Relaxed structures from a DFT study of a free-standing (100) film of 3 cation layers cut from polar orthorhombic (Pca21) HfO2; polar axis c, bare

They can include metastable forms, forms that only their symmetry keeps from distorting, and reference structures, such as a clean host or a free molecule. Many lattices were held, and may come from another functional. Learned potentials proposed many of the starting structures, and made any amorphous part.

A film (6 Hf and 12 O atoms), relaxed in r2SCAN+rVV10:
18
Lattice="5.0147 0 0 0 5.0381 0 0 0 21.5" pbc="T T F"
O 2.736 4.921 7.023
O 0.271 0.84 7.264
Hf 1.12 4.347 7.986
Hf 3.634 1.171 8.291
O 4.575 3.066 8.565
O 2.294 4.975 9.476
O 2.428 2.364 9.692
O 4.817 0.335 9.817
Hf 3.756 3.681 10.482
Hf 1.392 1.107 10.998
O 0.242 2.778 11.44
O 2.727 4.806 11.897
O 2.526 2.229 12.5
O 0.247 0.169 12.587
Hf 1.274 3.623 13.326
Hf 3.698 0.977 13.525
O 4.937 2.46 14.21
O 2.488 4.768 14.477

A film (6 Hf and 12 O atoms), relaxed in r2SCAN+rVV10:
18
Lattice="5.0147 0 0 0 5.0381 0 0 0 21.4" pbc="T T F"
O 2.783 4.959 6.976
O 0.319 0.884 7.219
Hf 1.166 4.388 7.94
Hf 3.679 1.217 8.241
O 4.619 3.111 8.52
O 2.336 5.026 9.428
O 2.465 2.417 9.632
O 4.856 0.384 9.773
Hf 3.794 3.729 10.434
Hf 1.434 1.162 10.945
O 0.287 2.834 11.392
O 2.773 4.868 11.847
O 2.579 2.293 12.439
O 0.296 0.228 12.54
Hf 1.324 3.682 13.275
Hf 3.746 1.039 13.471
O 4.988 2.518 14.159
O 2.538 4.829 14.424
